First-principles data

- HfAgZn14 in #38: r2SCAN volume-specific absorption cross-section σ_abs/V of a small sphere in H₂O (400–700 nm) 8.2 μm²/μm³, volume-specific absorption cross-section σ_abs/V of a small sphere in H₂O (700–1350 nm) 2.7 μm²/μm³
- ScPd2Zn in #139: r2SCAN volume-specific absorption cross-section σ_abs/V of a small sphere in H₂O (400–700 nm) 18 μm²/μm³, volume-specific absorption cross-section σ_abs/V of a small sphere in H₂O (700–1350 nm) 4.8 μm²/μm³
- TiTa3W4 in #71: r2SCAN volume-specific absorption cross-section σ_abs/V of a small sphere in H₂O (400–700 nm) 12 μm²/μm³, volume-specific absorption cross-section σ_abs/V of a small sphere in H₂O (700–1350 nm) 5.3 μm²/μm³
- TaAgAu2 in #160: r2SCAN volume-specific absorption cross-section σ_abs/V of a small sphere in H₂O (400–700 nm) 21 μm²/μm³, volume-specific absorption cross-section σ_abs/V of a small sphere in H₂O (700–1350 nm) 2.9 μm²/μm³
- PrAs in #123: r2SCAN+rVV10 volume-specific absorption cross-section σ_abs/V of a small sphere in H₂O (400–700 nm) 12 μm²/μm³, volume-specific absorption cross-section σ_abs/V of a small sphere in H₂O (700–1350 nm) 3.6 μm²/μm³
- YAu4Bi in F-43m: r2SCAN volume-specific absorption cross-section σ_abs/V of a small sphere in H₂O (400–700 nm) 12 μm²/μm³, volume-specific absorption cross-section σ_abs/V of a small sphere in H₂O (700–1350 nm) 3.2 μm²/μm³
- NdPd2Si2 in I4/mmm: r2SCAN volume-specific absorption cross-section σ_abs/V of a small sphere in H₂O (400–700 nm) 27 μm²/μm³, volume-specific absorption cross-section σ_abs/V of a small sphere in H₂O (700–1350 nm) 6.1 μm²/μm³
- ScAu2Al2 in #139: r2SCAN volume-specific absorption cross-section σ_abs/V of a small sphere in H₂O (400–700 nm) 18 μm²/μm³, volume-specific absorption cross-section σ_abs/V of a small sphere in H₂O (700–1350 nm) 6.1 μm²/μm³
- Ta5Si3N in P63/mcm: r2SCAN volume-specific absorption cross-section σ_abs/V of a small sphere in H₂O (400–700 nm) 14 μm²/μm³, volume-specific absorption cross-section σ_abs/V of a small sphere in H₂O (700–1350 nm) 4.0 μm²/μm³
- CaIn6 in #125: r2SCAN volume-specific absorption cross-section σ_abs/V of a small sphere in H₂O (400–700 nm) 9.1 μm²/μm³, volume-specific absorption cross-section σ_abs/V of a small sphere in H₂O (700–1350 nm) 3.0 μm²/μm³
- Ni2CuSi4 in #166: r2SCAN volume-specific absorption cross-section σ_abs/V of a small sphere in H₂O (400–700 nm) 14 μm²/μm³, volume-specific absorption cross-section σ_abs/V of a small sphere in H₂O (700–1350 nm) 6.6 μm²/μm³
- Mo2Rh in #139: r2SCAN volume-specific absorption cross-section σ_abs/V of a small sphere in H₂O (400–700 nm) 7.4 μm²/μm³, volume-specific absorption cross-section σ_abs/V of a small sphere in H₂O (700–1350 nm) 2.6 μm²/μm³
- BaMgAlSi2 in #119: r2SCAN volume-specific absorption cross-section σ_abs/V of a small sphere in H₂O (400–700 nm) 10 μm²/μm³, volume-specific absorption cross-section σ_abs/V of a small sphere in H₂O (700–1350 nm) 6.1 μm²/μm³
- TiCoPtAl in F-43m: r2SCAN volume-specific absorption cross-section σ_abs/V of a small sphere in H₂O (400–700 nm) 8.1 μm²/μm³, volume-specific absorption cross-section σ_abs/V of a small sphere in H₂O (700–1350 nm) 2.9 μm²/μm³
- Ni3Te2 in #12: r2SCAN+rVV10 volume-specific absorption cross-section σ_abs/V of a small sphere in H₂O (400–700 nm) 23 μm²/μm³, volume-specific absorption cross-section σ_abs/V of a small sphere in H₂O (700–1350 nm) 10 μm²/μm³
- Hf2MnGa in #123: r2SCAN volume-specific absorption cross-section σ_abs/V of a small sphere in H₂O (400–700 nm) 8.1 μm²/μm³, volume-specific absorption cross-section σ_abs/V of a small sphere in H₂O (700–1350 nm) 2.4 μm²/μm³
- ordered HfGe0.5Si0.5 in #38: r2SCAN volume-specific absorption cross-section σ_abs/V of a small sphere in H₂O (400–700 nm) 14 μm²/μm³, volume-specific absorption cross-section σ_abs/V of a small sphere in H₂O (700–1350 nm) 5.5 μm²/μm³
- W3Ni2Ir2 in #65: r2SCAN volume-specific absorption cross-section σ_abs/V of a small sphere in H₂O (400–700 nm) 8.9 μm²/μm³, volume-specific absorption cross-section σ_abs/V of a small sphere in H₂O (700–1350 nm) 3.4 μm²/μm³
- SrPd6Bi4 in #187: r2SCAN volume-specific absorption cross-section σ_abs/V of a small sphere in H₂O (400–700 nm) 23 μm²/μm³, volume-specific absorption cross-section σ_abs/V of a small sphere in H₂O (700–1350 nm) 5.8 μm²/μm³
- Sc2RhIr in #123: r2SCAN volume-specific absorption cross-section σ_abs/V of a small sphere in H₂O (400–700 nm) 23 μm²/μm³, volume-specific absorption cross-section σ_abs/V of a small sphere in H₂O (700–1350 nm) 4.4 μm²/μm³
- Y5Cu4Zn in P4/mmm: r2SCAN volume-specific absorption cross-section σ_abs/V of a small sphere in H₂O (400–700 nm) 26 μm²/μm³, volume-specific absorption cross-section σ_abs/V of a small sphere in H₂O (700–1350 nm) 7.8 μm²/μm³
- Pb2P3O10 in #8: r2SCAN volume-specific absorption cross-section σ_abs/V of a small sphere in H₂O (400–700 nm) 5.0 μm²/μm³, volume-specific absorption cross-section σ_abs/V of a small sphere in H₂O (700–1350 nm) 7.7 μm²/μm³
- TiTa3N4 in Pm-3m: r2SCAN volume-specific absorption cross-section σ_abs/V of a small sphere in H₂O (400–700 nm) 14 μm²/μm³, volume-specific absorption cross-section σ_abs/V of a small sphere in H₂O (700–1350 nm) 0.62 μm²/μm³
- Y2Au6Al in P-3m1: r2SCAN volume-specific absorption cross-section σ_abs/V of a small sphere in H₂O (400–700 nm) 31 μm²/μm³, volume-specific absorption cross-section σ_abs/V of a small sphere in H₂O (700–1350 nm) 3.0 μm²/μm³